* a free-standing (010) film of 6 cation layers cut from polar orthorhombic (Pca21) Hf0.5Zr0.5O2, polar axis c, Hf and Zr in alternate planes, at +3% biaxial strain, bare: HSE06 on r2SCAN+rVV10 geometries (remark: not checked against measurements; it may have no barrier to the lower form; only metastable) surface energy (mean of both faces, relative to the equally strained crystal) 1.69 J m⁻², energy relative to the unstrained bulk monoclinic (P21/c) phase 628.5 meV per cation, size of the vacuum-level shift from one face to the other 0.00 eV